Computed values

RPBE//rev-vdW-DF2 predicts that the surface reaction BH<sub>3</sub>_ads → BH<sub>2</sub>_ads + H_ads on Ir(211) with 3.7 × 10¹⁴ cm⁻² of preadsorbed B (1.09 nm² cell) (remark: an adsorbed state may be short-lived; no saddle was found on the path; the top lies below the separated reactants or products) has a height of the proposed path's energy maximum above the individually adsorbed products of -0.02 eV. r²SCAN+rVV10//rev-vdW-DF2 predicts that the dissociation step H<sub>2</sub>(a) → 2 H(a) over Ru(0001) with an adlayer of 5.9 C<sub>2</sub>H<sub>5</sub> per nm² (1.02 nm² cell) (remark: the same calculation in rev-vdW-DF2 missed its lab check on clean surfaces' barriers; no saddle, as the path falls straight to the products; the top lies below the separated reactants or products) has a height of the proposed path's energy maximum above the individually adsorbed products of 1.15 eV.